Computed values

At the r2SCAN+rVV10 level, the (001) surface of CuInSnSe4 (I-4) (ending in Sn over 2 Se, from the bulk band edges) shows an electron affinity (EA) of 4.1 eV.
According to r²SCAN, the (10-11) C4 N1 Ti5 surface (#166) (terminated by Ti over C, Ti, C, Ti, C, Ti and C) has a work function of 3.5 eV.
At the r²SCAN level, the (001) surface of SrLa3Cr4O12 (Cm) (ending in SrLaO2 over O and, on the other side, ending in O over Cr2O2, O and La2O2) shows an average surface energy of 1.41 J m⁻² and a mean surface stress (fxx + fyy)/2 (tension positive) of 1.9 N/m.
At the r2SCAN with HSE06 band edges level, hydrogen in an interstitial position (H_i) in strontium calcium oxide (SrCa2O3) (#164) (Δμ at the growth limit of lowest defect ΔHf) shows a defect formation energy with EF halfway between the VBM and CBM of 1.27 eV.
According to r2SCAN with HSE06 band edges, carbon substituting for oxygen (CO) in barium platinum oxide (Ba5Pt2O9) (#150) (3f position, fractional coordinates 0.15, 0, 0.5) has an emission FWHM at room temperature for electron capture in charge state 0 of 0.52 eV.
According to r²SCAN, a (001) slab of palladium selenide (PdSe) (#84) (terminated by half a layer of Pd over 2 Se) has a work function of 5.2 eV.
At the HSE level, As on Si's site next to B on C's site in 4H-SiC (P63mc) shows a net spin magnetic moment ms at defect charge +1 of 1 μ_B and a net spin magnetic moment ms at defect charge 0 of 0 μ_B.
According to r²SCAN, a neutral ruthenium vacancy (VRu) in lanthanum ruthenium germanide (LaRu2Ge2) (#139) (ruthenium-rich environment) has an unrelaxed E_form of 1.78 eV and a change in net magnetisation of 0.0 μ_B.
At the HSE level, iron substituting for barium (FeBa) in As1 B1 Ba3 O3 (#194) (at (0, 0, 0.25) on the 2b Wyckoff position) shows a transition level ε(−1/0) measured from the VBM of 1.92 eV, a transition level ε(−1/0) measured down from the CBM of 0.38 eV, a transition level ε(−2/−1) measured from the VBM of 2.16 eV and a transition level ε(−2/−1) measured down from the CBM of 0.13 eV.
According to r2SCAN with HSE06 band edges, chlorine substituting for oxygen (ClO) in H1 O8 P2 Rb1 Zn2 (#2) (site multiplicity 2, Wyckoff letter i, coordinates 0.46, 0.73, 0.98) has a transition level ε(−1/+1) measured from the VBM of 3.65 eV and a transition level ε(−1/+1) measured down from the CBM of 2.31 eV.
According to r2SCAN+rVV10, the Y-Ru compound Y3Ru2 (#139) has an E_exfol of 98.0 meV Å⁻², a layer exfoliation energy (ΔE_exf) of 228 meV/atom, a N(EF) of the monolayer of 0.71 per eV per atom, a monolayer work function of 3.08 eV and a single-layer thickness (outermost atoms, center to center) of 6.64 Å.
According to r2SCAN with HSE06 band edges, magnesium substituting for lanthanum (MgLa) in C1 Cl1 La1 N2 (#11) (remark: further charges may be stable) has an emission FWHM at room temperature for electron capture in charge state 0 of 0.55 eV.
At the HSE level, a lanthanum–hydrogen defect pair (La_Hf–H_i) in baddeleyite-type HfO2 shows an E_bind for Fermi energy at mid-gap (positive if bound) of 0.43 eV, an E_bind for Fermi energy at the conduction band edge (positive if bound) of 0.17 eV and an E_bind for neutral pair from neutral constituents (positive if bound) of 5.13 eV.
At the r²SCAN level, the (110) surface of Ca6In2O (Fm-3m) (ending in 2 Ca over Ca2In2O) shows a vertical relaxation of surface calcium (negative towards the centre of the slab) of -0.10 Å.
At the r2SCAN with HSE06 band edges level, antimony on the gallium site (SbGa) in tetragonal double perovskite Sr2GaSbO6 (remark: further charges may be stable) shows a transition level ε(+1/+2) measured from the VBM of 3.18 eV, a transition level ε(+1/+2) measured down from the CBM of 0.05 eV, a transition level ε(0/+1) measured from the VBM of 3.22 eV and a transition level ε(0/+1) measured down from the CBM of 0.01 eV.
According to r²SCAN, a randomly substituted solid solution of Be0.75Zn0.25SiN2 (#33) has a ΔH_mix of 31.8 meV/atom, an interaction parameter of mixing Ω_mix of 0.679 eV per shared site, a calculated density of 3.72 g/cc and a volume expansion relative to Vegard's rule of 0.5 %.
At the HSE level, tin tungsten oxide (Sn3WO6) (#15) shows a calculated monolayer band gap of 2.64 eV.
At the DD-RSH-CAM level, a sulfur vacancy (VS) in As4 Ga4 S1 Zn1 (#160) shows a transition level ε(0/+2) measured from the VBM of 0.23 eV and a transition level ε(0/+2) measured down from the CBM of 1.39 eV.
At the r2SCAN with HSE06 band edges level, scandium substituting for zinc (ScZn) in zinc indium aluminum oxide (ZnInAlO4) (#63) shows a transition level ε(0/+1) measured from the VBM of 3.30 eV and a transition level ε(0/+1) measured down from the CBM of 0.03 eV.
At the r²SCAN level, a randomly substituted solid solution of Gd2.167Y0.833GaO6 (#36) shows a mean atomic volume of 14 Å³/atom.
At the HSE level, the (10-10) surface of SrIrTeO6 (P312) (ending in Te over 2 O, from the bulk band edges) shows an E_vac − E_VBM of 6.1 eV.
At the r²SCAN level, Al on Ga's site next to Sn on In's site in InGaZnO4 (P2/m) (an ordered alloy) shows an E_bind for (Al_Ga–Sn_In)⁺¹ formed from Al_Ga⁰ + Sn_In⁺¹ (positive if bound) of 0.01 eV.
At the r2SCAN+U level, a neutral oxygen vacancy (VO) in olivine MnPO4 (Wyckoff position 8d at (0.17, 0.55, 0.25), in the O-rich limit) shows a formation energy of 3.0 eV.
At the r²SCAN level, a (10-11) slab of Sr-Pt-Al compound SrPt2Al (#166) (terminated by half a layer of Sr over Pt) shows a mean tensile surface stress (τ11 + τ22)/2 of 1.9 N/m.
At the r²SCAN level, a (01-12) slab of Mg-Zr compound MgZr2 (#166) (terminated by half a layer of Mg over Zr) shows a vertical relaxation of surface magnesium (negative towards the centre of the slab) of -0.11 Å.
According to r²SCAN, GdFeO3-type BiMnO3 has a ΔEf of -1.7 eV atom⁻¹.
At the r²SCAN level, a (10-10) slab of Ru-Pt compound Ru5Pt (#189) (terminated by 2 Ru over 2 Ru and, on the other side, terminated by RuPt over 2 Ru) shows an average surface energy of 3.34 J m⁻² and a mean surface stress (fxx + fyy)/2 (tension positive) of 2.9 N/m.
At the r2SCAN+U level, a (101) slab of barium indium molybdenum oxide (Ba2InMoO6) (#139) (terminated by half a layer of In over BaO3, from the bulk band edges) shows an E_vac − E_VBM of 3.9 eV.
According to r2SCAN with HSE06 band edges, a native yttrium interstitial (Y_i) in yttrium zinc sulfide (Y2ZnS4) (#62) (remark: further charges may be stable) has a photoluminescence linewidth at room temperature for recombination of a valence-band hole with the defect in charge state +2 of 0.37 eV.
According to r²SCAN, the (10-10) surface of GaTi3N2 (P63/mmc) (ending in 0.5 Ga (out of GaTi) over Ti (out of TiN), N (out of TiN), Ga0.5Ti (out of GaTi) and TiN) has a work function of 3.6 eV.
At the r²SCAN level, a (001) slab of palladium selenide (Pd3Se) (#63) (terminated by half a layer of Pd over Pd2Se) shows a mean tensile surface stress (τ11 + τ22)/2 of 1.4 N/m.
According to HSE, Fe on Pd's site in PdSeO3 (C2/m) has a transition level ε(0/+1) measured from the VBM of 0.25 eV and a transition level ε(0/+1) measured down from the CBM of 1.95 eV.